Calculated properties

When the Nb<sub>2</sub>Ta<sub>7</sub> (10-10) surface (P-3m1) (outermost layer Ta<sub>2</sub>Nb, subsurface 3 Ta) is calculated with r2SCAN, the half the trace of the surface stress tensor (tensile positive) is 2.0 N/m.
We ran r2SCAN on the (11-22) surface of Ti3O (P-31c) (ending in 3 Ti over 2 O) and found that its half the trace of the surface stress tensor (tensile positive) is 2.2 N/m.
We ran r2SCAN+rVV10 on the wurtzite-stannite SnHgAg<sub>2</sub>Se<sub>4</sub> (110) surface (outermost layer HgSe, subsurface AgSe) and found that its half the trace of the surface stress tensor (tensile positive) is -0.1 N/m.
When the (001) surface of Ba2WO5 (Pnma) (ending in Ba over O) is calculated with r2SCAN, the half the trace of the surface stress tensor (tensile positive) is 0.5 N/m.
We ran r2SCAN on the Au (110) surface (Fm-3m) (outermost layer Au, subsurface Au) and found that its half the trace of the surface stress tensor (tensile positive) is 1.4 N/m.
We ran r2SCAN+rVV10 on the (10-2) surface of YScTe3 (P21/m) (ending in Te over YTe, Sc and Te) and found that its half the trace of the surface stress tensor (tensile positive) is 0.4 N/m.
When the (11-1) surface of BaAuSbTe3 (P21/m) (ending in Te over Ba) is calculated with r2SCAN+rVV10, the half the trace of the surface stress tensor (tensile positive) is 0.4 N/m.
We ran r2SCAN on the (110) surface of ZrRuIrGa (F-43m) (ending in ZrRuIrGa over ZrRuIrGa) and found that its half the trace of the surface stress tensor (tensile positive) is 4.3 N/m.
We ran r2SCAN on the MnP-type RhSb (101) surface (outermost layer Sb, subsurface Rh<sub>2</sub>Sb) and found that its half the trace of the surface stress tensor (tensile positive) is 2.6 N/m.
We ran r2SCAN on the (14-50) surface of Zr3Pd4 (R-3) (ending in Pd over Zr) and found that its half the trace of the surface stress tensor (tensile positive) is 2.8 N/m.
We ran r2SCAN on the MoNb<sub>15</sub>O<sub>41</sub> (10-1) surface (C2) (outermost layer O, subsurface Nb (out of NbO<sub>2</sub>), O, O (out of NbO), Nb (out of NbO), O, O (out of NbO), O, Nb (out of NbO), O, 2 O (out of NbO<sub>2</sub>) and Nb) and found that its half the trace of the surface stress tensor (tensile positive) is 1.7 N/m.
We ran r2SCAN on the PuCl<sub>3</sub> (10-10) surface (P6<sub>3</sub>/m) (outermost layer Cl, subsurface Cl and Pu) and found that its half the trace of the surface stress tensor (tensile positive) is 0.6 N/m.
We ran r2SCAN on the SnZnCa (11-24) surface (P6<sub>3</sub>/mmc) (outermost layer SnZnCa, subsurface SnZnCa) and found that its half the trace of the surface stress tensor (tensile positive) is 0.6 N/m.
When the rock-salt ScN (210) surface (outermost layer ScN, subsurface ScN) is calculated with r2SCAN, the half the trace of the surface stress tensor (tensile positive) is 0.7 N/m.
When the Al<sub>4</sub>Ba<sub>7</sub>Sb<sub>9</sub> (010) surface (Pmmn) (outermost layer Ba, subsurface Sb and Ba<sub>2</sub>AlSb<sub>2</sub>) is calculated with r2SCAN+rVV10, the half the trace of the surface stress tensor (tensile positive) is 0.6 N/m.
When the Hf<sub>3</sub>Ge (100) surface (P4<sub>2</sub>/n) (outermost layer Hf, subsurface Ge and Hf) is calculated with r2SCAN, the half the trace of the surface stress tensor (tensile positive) is 1.4 N/m.